Simulation summary

When wurtzite GaN doped with 50% Lu on the cation sites (zero stress, one Ga24Lu24N48 SQS supercell, coherent switching path through the planar layered-hexagonal structure) is calculated with DFT-LDA (remark: the same calculation in r2SCAN+rVV10 missed its lab check; real films switch at far lower fields), the intrinsic coercive field from the maximum slope of the switching path, forward is 11.6 MV/cm and the intrinsic coercive field for backward switching, from the steepest slope of the energy path is 11.3 MV/cm.

When orthorhombic Pca2₁ Hf0.5Zr0.5O2 ((111) film, -2% biaxial strain, Hf16Zr16O64 SQS cell, homogeneous polarization switching via Pbcm with O crossing the cation planes) is calculated with r2SCAN meta-GGA (remark: the same calculation in r2SCAN+rVV10 missed its lab check; real films switch at far lower fields), the intrinsic coercive field from the maximum slope of the switching path, forward is 15.6 MV/cm and the intrinsic coercive field for backward switching, from the steepest slope of the energy path is 15.6 MV/cm.

When polar orthorhombic (Pca21) ZrO2 with Y on 6.25% of the cation sites and compensating vacancies on 1.56% of the O sites ((001) film at -1% biaxial strain, one quasi-random Zr30Y2O63 cell, uniform polarization reversal with oxygen crossing the cation planes, through Pbcm) is calculated with r2SCAN+rVV10 (remark: this method missed its lab check; real films switch at far lower fields), the intrinsic coercive field from the maximum slope of the switching path, forward is 15.5 MV/cm and the intrinsic coercive field for backward switching, from the steepest slope of the energy path is 14.4 MV/cm.

When wurtzite Ga0.75Sc0.25N doped with 33.3% Al on the cation sites (zero stress, one Ga20Al16Sc12N48 SQS supercell, coherent switching path through the planar layered-hexagonal structure) is calculated with DFT-LDA (remark: the same calculation in r2SCAN+rVV10 missed its lab check; real films switch at far lower fields), the intrinsic coercive field from the maximum slope of the switching path, forward is 20.5 MV/cm and the intrinsic coercive field for backward switching, from the steepest slope of the energy path is 20.1 MV/cm.

When polar orthorhombic Hf0.5Zr0.5O2 (space group Pca2_1) with 3.12% of the cations replaced by Al and 3.12% by Ta (zero stress, single Hf15Zr15AlTaO64 SQS, homogeneous polarization switching via the tetragonal phase) is calculated with r2SCAN meta-GGA (remark: the same calculation in r2SCAN+rVV10 missed its lab check; real films switch at far lower fields), the intrinsic coercive field from the maximum slope of the switching path, forward is 11.3 MV/cm and the intrinsic coercive field for backward switching, from the steepest slope of the energy path is 11.5 MV/cm.

When polar orthorhombic (Pca21) Hf0.5Zr0.5O2 with Mg on 3.12% of the cation sites and compensating vacancies on 1.56% of the O sites ((001) film with εxx = εyy = -1% in the film plane, one Zr16Hf15MgO63 SQS supercell, all polar units switched together via the tetragonal phase) is calculated with DFT-LDA (remark: the same calculation in r2SCAN+rVV10 missed its lab check; real films switch at far lower fields), the intrinsic coercive field from the maximum slope of the switching path, forward is 10.5 MV/cm and the intrinsic coercive field for backward switching, from the steepest slope of the energy path is 9.7 MV/cm.

We ran DFT (PBEsol) on polar orthorhombic (Pca21) Hf0.5Zr0.5O2 with Yb on 12.5% of the cation sites and compensating vacancies on 3.12% of the O sites (0 GPa, one Hf14Zr14Yb4O62 quasirandom supercell, spatially uniform +P to −P switching, cross-plane oxygen motion through Pbcm) (remark: the same calculation in r2SCAN+rVV10 missed its lab check; real films switch at far lower fields) and found that its intrinsic coercive field from the maximum slope of the switching path, forward is 24.5 MV/cm and its intrinsic coercive field for backward switching, from the steepest slope of the energy path is 31.0 MV/cm.

We ran DFT (PBEsol) on orthorhombic Pca2₁ ZrO2 ((111) film, +3% biaxial strain, homogeneous switching with exchange of the polar and spacer layers) (remark: the same calculation in r2SCAN+rVV10 missed its lab check; another path to the same state is lower; real films switch at far lower fields) and found that its intrinsic coercive field from the maximum slope of the switching path, forward is 13.0 MV/cm and its intrinsic coercive field for backward switching, from the steepest slope of the energy path is 13.0 MV/cm.

When polar orthorhombic (Pca21) ZrO2 with Si on 3.12% of the cation sites (stress-free, one quasi-random Zr31SiO64 cell, uniform polarization reversal with oxygen crossing the cation planes, through Pbcm) is calculated with DFT-LDA (remark: the same calculation in r2SCAN+rVV10 missed its lab check; real films switch at far lower fields), the intrinsic coercive field from the maximum slope of the switching path, forward is 18.0 MV/cm and the intrinsic coercive field for backward switching, from the steepest slope of the energy path is 17.8 MV/cm.

We ran r2SCAN meta-GGA on polar orthorhombic (Pca21) Hf0.5Zr0.5O2 with Ca on 3.12% of the cation sites and compensating vacancies on 1.56% of the O sites ((111) film, -1% biaxial strain, Zr16Hf15CaO63 SQS cell, homogeneous polarization switching via Pbcm with O crossing the cation planes) (remark: the same calculation in r2SCAN+rVV10 missed its lab check; real films switch at far lower fields) and found that its intrinsic coercive field from the maximum slope of the switching path, forward is 17.3 MV/cm and its intrinsic coercive field for backward switching, from the steepest slope of the energy path is 17.5 MV/cm.

When polar orthorhombic (Pca21) Hf0.5Zr0.5O2 with Mg on 6.25% of the cation sites and compensating vacancies on 3.12% of the O sites (zero stress, single Hf15Zr15Mg2O62 SQS, homogeneous polarization switching via the tetragonal phase) is calculated with r2SCAN meta-GGA (remark: the same calculation in r2SCAN+rVV10 missed its lab check; the tetragonal structure is distorted; real films switch at far lower fields), the intrinsic coercive field from the maximum slope of the switching path, forward is 10.5 MV/cm and the intrinsic coercive field for backward switching, from the steepest slope of the energy path is 8.8 MV/cm.

We ran DFT (PBEsol) on wurtzite AlN doped with Y (16.7% of all cation sites), with the dopants filling adjacent c-planes in sequence (σ = 0, Al40Y8N48 cell, uniform +P → layered hexagonal → −P switching) (remark: the same calculation in r2SCAN+rVV10 missed its lab check; real films switch at far lower fields) and found that its intrinsic coercive field from the maximum slope of the switching path, forward is 25.7 MV/cm and its intrinsic coercive field for backward switching, from the steepest slope of the energy path is 25.8 MV/cm.

We ran DFT-LDA on polar orthorhombic (Pca21) ZrO2 with Y on 6.25% of the cation sites, Ge on 3.12% of the cation sites and compensating vacancies on 1.56% of the O sites (stress-free, one quasi-random Zr29Y2GeO63 cell, uniform polarization reversal with oxygen crossing the cation planes, through Pbcm) (remark: the same calculation in r2SCAN+rVV10 missed its lab check; real films switch at far lower fields) and found that its intrinsic coercive field from the maximum slope of the switching path, forward is 18.0 MV/cm and its intrinsic coercive field for backward switching, from the steepest slope of the energy path is 16.4 MV/cm.

We ran DFT-LDA on polar orthorhombic (Pca21) Hf0.5Zr0.5O2 with Mg on 3.12% of the cation sites and compensating vacancies on 1.56% of the O sites (0 GPa, one Zr16Hf15MgO63 quasirandom supercell, spatially uniform +P to −P switching, cross-plane oxygen motion through Pbcm) (remark: the same calculation in r2SCAN+rVV10 missed its lab check; real films switch at far lower fields) and found that its intrinsic coercive field from the maximum slope of the switching path, forward is 16.1 MV/cm and its intrinsic coercive field for backward switching, from the steepest slope of the energy path is 16.2 MV/cm.

When wurtzite GaN with Zn on 12.5% of the cation sites and Si on 12.5% of the cation sites (stress-free, one quasi-random Ga36Zn6Si6N48 cell, uniform polarization reversal through the layered hexagonal structure) is calculated with r2SCAN+rVV10 (remark: this method missed its lab check; real films switch at far lower fields), the intrinsic coercive field from the maximum slope of the switching path, forward is 42.9 MV/cm and the intrinsic coercive field for backward switching, from the steepest slope of the energy path is 42.8 MV/cm.

When cation–anion codoped Pca2₁ Hf0.5Zr0.5O2 (Ta on 6.25% of cation sites, N on 3.12% of anion sites) (zero stress, single Hf15Zr15Ta2O62N2 SQS, homogeneous polarization switching via the tetragonal phase) is calculated with r2SCAN meta-GGA (remark: the same calculation in r2SCAN+rVV10 missed its lab check; real films switch at far lower fields), the intrinsic coercive field from the maximum slope of the switching path, forward is 12.8 MV/cm and the intrinsic coercive field for backward switching, from the steepest slope of the energy path is 13.8 MV/cm.

We ran DFT-LDA on polar orthorhombic (Pca21) HfO2 with Ce on 6.25% of the cation sites ((001) film at +2% biaxial strain, one quasi-random Hf30Ce2O64 cell, uniform polarization reversal with oxygen crossing the cation planes, through Pbcm) (remark: the same calculation in r2SCAN+rVV10 missed its lab check; real films switch at far lower fields) and found that its intrinsic coercive field from the maximum slope of the switching path, forward is 16.3 MV/cm and its intrinsic coercive field for backward switching, from the steepest slope of the energy path is 16.3 MV/cm.

We ran r2SCAN meta-GGA on polar orthorhombic (Pca21) ZrO2 with Mg on 3.12% of the cation sites and compensating vacancies on 1.56% of the O sites ((111) film, +3% biaxial strain, Zr31MgO63 SQS cell, homogeneous polarization switching via Pbcm with O crossing the cation planes) (remark: the same calculation in r2SCAN+rVV10 missed its lab check; the polar phase is strongly distorted; real films switch at far lower fields) and found that its intrinsic coercive field from the maximum slope of the switching path, forward is 15.2 MV/cm and its intrinsic coercive field for backward switching, from the steepest slope of the energy path is 15.3 MV/cm.

We ran DFT (PBEsol) on cation–anion codoped Pca2₁ Hf0.5Zr0.5O2 (La on 6.25% of cation sites, F on 3.12% of anion sites) (0 GPa, one Hf15Zr15La2O62F2 quasirandom supercell, spatially uniform +P to −P switching, cross-plane oxygen motion through Pbcm) (remark: the same calculation in r2SCAN+rVV10 missed its lab check; real films switch at far lower fields) and found that its intrinsic coercive field from the maximum slope of the switching path, forward is 16.3 MV/cm and its intrinsic coercive field for backward switching, from the steepest slope of the energy path is 15.7 MV/cm.

When wurtzite Al0.67Sc0.33N doped with 16.7% Gd on the cation sites (zero stress, one Al24Sc16Gd8N48 SQS supercell, coherent switching path through the planar layered-hexagonal structure) is calculated with DFT-LDA (remark: the same calculation in r2SCAN+rVV10 missed its lab check; real films switch at far lower fields), the intrinsic coercive field from the maximum slope of the switching path, forward is 9.5 MV/cm and the intrinsic coercive field for backward switching, from the steepest slope of the energy path is 10.1 MV/cm.

When Y,Ce-codoped polar orthorhombic (Pca2_1) Hf0.5Zr0.5O2 with Y on 6.25% and Ce on 3.12% of the cation sites and compensating vacancies on 1.56% of the O sites (zero stress, single Zr15Hf14Y2CeO63 SQS, homogeneous polarization switching via the tetragonal phase) is calculated with DFT-LDA (remark: the same calculation in r2SCAN+rVV10 missed its lab check; real films switch at far lower fields), the intrinsic coercive field from the maximum slope of the switching path, forward is 8.9 MV/cm and the intrinsic coercive field for backward switching, from the steepest slope of the energy path is 6.1 MV/cm.

When wurtzite AlN with Mg on 12.5% of the cation sites and Si on 12.5% of the cation sites (stress-free, one quasi-random Al36Mg6Si6N48 cell, uniform polarization reversal through the layered hexagonal structure) is calculated with DFT (PBEsol) (remark: the same calculation in r2SCAN+rVV10 missed its lab check; real films switch at far lower fields), the intrinsic coercive field from the maximum slope of the switching path, forward is 27.2 MV/cm and the intrinsic coercive field for backward switching, from the steepest slope of the energy path is 27.7 MV/cm.

We ran r2SCAN meta-GGA on indium-doped wurtzite AlN, 16.7% of cation sites, column-ordered along the c direction (σ = 0, Al40In8N48 cell, uniform +P → layered hexagonal → −P switching) (remark: the same calculation in r2SCAN+rVV10 missed its lab check; real films switch at far lower fields) and found that its intrinsic coercive field from the maximum slope of the switching path, forward is 39.6 MV/cm and its intrinsic coercive field for backward switching, from the steepest slope of the energy path is 39.5 MV/cm.

When HfO2, polar orthorhombic Pca21 structure, O sublattice 4.69% vacant with no charge compensation (no applied stress, Hf32O61 supercell, polarization reversed uniformly by way of the tetragonal phase) is calculated with r2SCAN+rVV10 (remark: this method missed its lab check; real films switch at far lower fields), the intrinsic coercive field from the maximum slope of the switching path, forward is 19.1 MV/cm and the intrinsic coercive field for backward switching, from the steepest slope of the energy path is 19.1 MV/cm.